{"formula": "Ca2Ni4PdAs3", "sg": "P-4m2", "xc": "r2SCAN", "absorption of a small sphere in water (400 to 700 nm) [μm²/μm³]": 25, "absorption of a small sphere in water (700 to 1350 nm) [μm²/μm³]": 7.3}
{"formula": "Ti5Si2P2", "sg": "Cmce", "xc": "r2SCAN", "absorption of a small sphere in water (400 to 700 nm) [μm²/μm³]": 14, "absorption of a small sphere in water (700 to 1350 nm) [μm²/μm³]": 5.8}
{"formula": "Ba2SrAl2Sn2", "sg": "Immm", "xc": "r2SCAN", "absorption of a small sphere in water (400 to 700 nm) [μm²/μm³]": 13, "absorption of a small sphere in water (700 to 1350 nm) [μm²/μm³]": 4.3}
{"formula": "SrGa", "sg": "Cmcm", "xc": "r2SCAN", "absorption of a small sphere in water (400 to 700 nm) [μm²/μm³]": 24, "absorption of a small sphere in water (700 to 1350 nm) [μm²/μm³]": 7.5}
{"formula": "LaAgBiO", "sg": "P4/nmm", "xc": "r2SCAN", "absorption of a small sphere in water (400 to 700 nm) [μm²/μm³]": 8.1, "absorption of a small sphere in water (700 to 1350 nm) [μm²/μm³]": 19}
{"formula": "MgZrRuPt", "sg": "F-43m", "xc": "r2SCAN", "absorption of a small sphere in water (400 to 700 nm) [μm²/μm³]": 14, "absorption of a small sphere in water (700 to 1350 nm) [μm²/μm³]": 5.2}
{"formula": "Eu2Cu6P5", "sg": "I4/mmm", "xc": "r2SCAN", "absorption of a small sphere in water (400 to 700 nm) [μm²/μm³]": 12, "absorption of a small sphere in water (700 to 1350 nm) [μm²/μm³]": 8.3}
{"formula": "ordered Ti5Ge1.5Si1.5", "sg": "P-62m", "xc": "r2SCAN", "absorption of a small sphere in water (400 to 700 nm) [μm²/μm³]": 16, "absorption of a small sphere in water (700 to 1350 nm) [μm²/μm³]": 4.3}
{"formula": "Cu2Au4Zn5", "sg": "P2/m", "xc": "r2SCAN", "absorption of a small sphere in water (400 to 700 nm) [μm²/μm³]": 17, "absorption of a small sphere in water (700 to 1350 nm) [μm²/μm³]": 4.5}
{"formula": "Ti2CuSb3", "sg": "P-4m2", "xc": "r2SCAN", "absorption of a small sphere in water (400 to 700 nm) [μm²/μm³]": 9.8, "absorption of a small sphere in water (700 to 1350 nm) [μm²/μm³]": 5.7}
{"formula": "Ca3Ni4In2", "sg": "C2/m", "xc": "r2SCAN", "absorption of a small sphere in water (400 to 700 nm) [μm²/μm³]": 23, "absorption of a small sphere in water (700 to 1350 nm) [μm²/μm³]": 6.9}
{"formula": "NaCl-type YSe", "xc": "r2SCAN", "absorption of a small sphere in water (400 to 700 nm) [μm²/μm³]": 56, "absorption of a small sphere in water (700 to 1350 nm) [μm²/μm³]": 4.0}
{"formula": "Y2InAs", "sg": "Cmcm", "xc": "r2SCAN+rVV10", "absorption of a small sphere in water (400 to 700 nm) [μm²/μm³]": 14, "absorption of a small sphere in water (700 to 1350 nm) [μm²/μm³]": 7.8}
{"formula": "PtAu3", "sg": "I4/mmm", "xc": "r2SCAN", "absorption of a small sphere in water (400 to 700 nm) [μm²/μm³]": 20, "absorption of a small sphere in water (700 to 1350 nm) [μm²/μm³]": 5.0}
{"formula": "Li4Mg2HgGa", "sg": "P-4m2", "xc": "r2SCAN", "absorption of a small sphere in water (400 to 700 nm) [μm²/μm³]": 21, "absorption of a small sphere in water (700 to 1350 nm) [μm²/μm³]": 3.6}
{"formula": "Ta3V3Ir2", "sg": "R32", "xc": "r2SCAN", "absorption of a small sphere in water (400 to 700 nm) [μm²/μm³]": 10, "absorption of a small sphere in water (700 to 1350 nm) [μm²/μm³]": 3.0}